DFT results

trigonal HfTiSe3 in P3m1, trigonal was studied in r2SCAN+rVV10, where its formation energy per atom equals -1.44 eV/atom.
Within DFT (r2SCAN), orthorhombic YWB4 in Cmmm, orthorhombic is found to have a shear modulus of 203 GPa and a tensile modulus of 471 GPa.
Within DFT (r2SCAN), tetragonal Mn2Rh2Al in I4/mmm, tetragonal is found to have a total magnetic moment per atom of 0.00 Bohr magnetons per atom.
Within DFT (r2SCAN), tetragonal Ba3Ni2O6(001) in I4/mmm, tetragonal is found to have a specific surface energy of 0.41 J/m^2.
monoclinic NaLiTi2H2F12 in C2/c, monoclinic was studied in derived from DFT (r2SCAN), where its r2SCAN mean-field band gap underlying one-shot GW equals 5.20 eV.
monoclinic Ca2Al5F19 in P2_1/m, monoclinic was studied in DFT (r2SCAN), where its formation energy per atom equals -3.93 eV/atom.
Within DFT (r2SCAN), Ba2AuAs in Fm-3m is found to have a total magnetic moment per atom of 0.00 Bohr magnetons per atom.
Within DFT (r2SCAN), tetragonal Cr2Nb5O4 in I4/mmm, tetragonal is found to have a formation energy per atom of -1.57 eV/atom.
orthorhombic RhRu2O6 in Cmmm, orthorhombic was studied in DFT (r2SCAN), where its maximum local moment m_max equals 0.73 μB, its magnetization equals 0.03 T, its abs((N_↑ − N_↓)/(N_↑ + N_↓)) at E_F equals 7 % and its FM stabilisation energy against the most favourable competing order equals -21 meV per magnetic atom.
monoclinic Hf3Ge5As6 in P2_1/m, monoclinic was studied in the learned potential PET-MAD, at its own relaxed structure and not DFT's, where its mean atomic volume of the MLFF-optimized structure equals 20.14 A^3/atom, its MLIP formation energy (MLIP-relaxed structures) equals -0.357 eV/atom and its ΔE_MLIP vs. competing phases (all phases MLIP-relaxed) equals 168 meV atom⁻¹.
Within DFT (r2SCAN), tetragonal Ba2LaNb5O15(101) in P4/mbm, tetragonal is found to have a specific surface energy of 1.11 J/m^2.
Within r2SCAN+rVV10, trigonal Co5SiP2 in P3, trigonal (remark: the magnetic order is undecided) is found to have a total magnetic moment per atom of 0.06 Bohr magnetons per atom.